Compound, Symmetry, Case, lab value, Method, Remark, Computed band gap [eV]
wurtzite BeSe, -, -, BeSe (F-43m): band gap 4.2 eV, GGA-PBEsol, -, 3.1
LiFeO₃ (lithium iron oxide), No. 148, -, -, mBJ, -, 2.1
Y₂Ir₂In intermetallic, No. 71, -1.5% equibiaxial strain in (100), -, MS-PBEl, -, 0.0
LaPdSi (lanthanum palladium silicide), No. 187, -, -, GGA-PBEsol, -, 0.0
ZrNi3Si2, P6/mmm, -, -, HSE, -, 0.0
Sr3InO, Pm-3m, +1% biaxial strain in the (001) plane, -, HSE, -, 0.0
ZnCd3Sb8, P1, -, -, PBEsol+D3(BJ), -, 0.5
Sc₃Hf₂ZrP₆ (scandium hafnium zirconium phosphide), No. 12, -, -, HSE, -, 0.0
Mn₂SnS₄ (manganese tin sulfide), No. 65, +2.25% [010]/[100] shear strain, -, AM05, doubtful: the gap is so narrow that the bands may be crossed or inverted, 0.1
Co₄Ga₃Ge (cobalt gallium germanide), No. 123, "uniaxially strained by +1% along [110], zero transverse strain", -, HSE12s, -, 0.0
MgZn₄Se₂STe₂, No. 8, -, -, HISS+SOC, -, 2.4
Fe₃Co₄Ge (iron cobalt germanide), No. 123, -, -, HSE, -, 0.0
wurtzite ZnSe, No. 186, -1% equibiaxial strain in (112̄0), "unstrained ZnSe (wurtzite, P63mc): band gap 2.8 eV", mBJ, -, 2.9
ZrMo₂N₃ (zirconium molybdenum nitride), No. 187, cell parameters taken from ZrNb₂N₃, -, HSE, -, 0.0
Cd₂Zn₃O₅ (cadmium zinc oxide), No. 166, cell parameters taken from Mg₂Zn₃O₅, "Cd0.4Zn0.6O (alloy, wurtzite, P63mc): optical gap 2.95 eV (direct, electrodeposited polycrystalline film, optical transmission)", HSE, -, 2.2
hexagonal H₄NF, -, pressurized to 9 GPa, -, TPSSh, -, 7.9